formula; space group; theory; ΔHf [eV atom⁻¹]; experimental value
ZrS2; R-3m; vdW-DF3-opt1; -1.71; ZrS2 (P-3m1): formation enthalpy -135.3 kcal/mol (298 K)